- Fe3AlN4 (No. 160), -1.2% biaxial strain in the (0001) plane: MACE-MPA-0 (machine-learned potential) volume 9.9 Å3/atom
- HfNbCSb (P-3m1): SOGGA volume 16.0 Å3/atom